Calculated properties

* triclinic C₄₄H₃₀N₄ [P1̄, #2]: r²SCAN+rVV10 effective electron mass at 10° to the a direction 2.7 m₀, electron mass 8° off the ab-plane normal 5.4 m₀, electron effective mass at 6° from the b axis 14 m₀
* monoclinic Tb₄Si₃S₁₂ [P2₁/c, #14]: r2SCAN electron effective mass along b 1.9 m₀, electron effective mass at 4° from the normal to the bc plane 3.1 m₀, electron effective mass at 4° from the c axis 4.4 m₀
* monoclinic PrGdCl₃ [C2/m, #12]: r²SCAN+rVV10 electron effective mass along b 1.8 m₀, m_e*[001] 6.8 m₀, effective mass of electrons normal to the (100) plane 16 m₀
* monoclinic Li₂Co₃O₆ [Cc, #9]: r²SCAN+U electron effective mass along an axis tilted 6 degrees from [101] 32 m₀, electron effective mass along b 40 m₀
* tetragonal Cs₄FeSe₄ [P4₂/nmc, #137]: r²SCAN+rVV10 in-plane (ab) electron effective mass 4.7 m₀, m_e*[001] 1.9 m₀
* RbAsP2O8 [P-3]: r2SCAN in-plane (ab) electron effective mass 1.3 m₀, m_e*[001] 1.9 m₀
* orthorhombic RaPb₂S₃ [Immm, #71]: r²SCAN+rVV10 electron effective mass along b 0.13 m₀, conduction-band effective mass along a 0.77 m₀, m_e*[001] 1.6 m₀
* Sr2CoN2 [I4/mmm]: r2SCAN in-plane (ab) electron effective mass 4.1 m₀, m_e*[001] 34 m₀
* Ba4HfAs4 [P42/nmc]: r²SCAN+rVV10 in-plane (ab) electron effective mass 0.55 m₀, m_e*[001] 1.2 m₀
* K2Li2TeSe [P4mm]: r²SCAN+rVV10 in-plane (ab) electron effective mass 0.33 m₀, m_e*[001] 0.26 m₀
* CuCdBr4 [P21/c]: r²SCAN+rVV10 electron effective mass at 25° from the normal to the bc plane 7.1 m₀, electron effective mass along an axis tilted 5 degrees from [101̄] 19 m₀, electron effective mass along b 20 m₀
* orthorhombic Sc₂TiO₅ [Pnma, #62]: r2SCAN electron effective mass along b 0.91 m₀, conduction-band effective mass along a 16 m₀
* trigonal MgS₂O₆F₂ [P3̄, #147]: r²SCAN+rVV10 in-plane (ab) electron effective mass 0.60 m₀, m_e*[001] 0.62 m₀
* tetragonal Ba₂YWO₆ [P4₂/m, #84]: r²SCAN+U in-plane (ab) electron effective mass 0.53 m₀, m_e*[001] 14 m₀
* monoclinic K₂Ac₂PaTe₆ [C2/m, #12]: r²SCAN+rVV10 conduction-band effective mass along a 3.1 m₀, electron effective mass along b 3.3 m₀, effective mass of electrons along the ab-plane normal 21 m₀
* trigonal Sr₂SeAt₂ [P3̄m1, #164]: r²SCAN+rVV10 in-plane (ab) electron effective mass 0.47 m₀, m_e*[001] 1.0 m₀